First-principles data

When SiMe3(NMe2) adsorbed on fluorinated α-Al2O3(1-102), with 8.2 terminal F and 8.2 bridging F per nm² (non-dissociative adsorption, θ = 0.82 nm⁻²) is calculated with r2SCAN+rVV10 (remark: the surface is metastable, as it has a lower form; a bond of the surface opens), the shortest adsorbate–surface N–Al distance is 1.89 angstrom, the largest Δr(Si–N) upon adsorption is 0.151 angstrom, the largest Δr(C–N) upon adsorption is 0.064 angstrom and the largest Δr(Si–C) upon adsorption is -0.020 angstrom. We ran rev-vdW-DF2 on tmeda adsorbed on Al-terminated NiAl(100) (tmeda: tetramethylethylenediamine) and found that its shortest N-Al distance (adsorbate N, surface Al) is 2.24 angstrom, its d_max(C-N) within the adsorbate is 1.50 angstrom and its d(C–C) in the adsorbate is 1.53 angstrom.